According to GGA-PBEsol, monoclinic Cd2Cu2Ba2S5 [C2/m, #12] has a speed of sound (shear waves, polycrystal) of 2.110 km s⁻¹ and a Debye characteristic temperature from elastic data of 249.6 K.
At the PET-OMat-S (machine-learned potential) level, CdGaSbSe [R3m] shows a ΔHf of -0.37 eV atom⁻¹.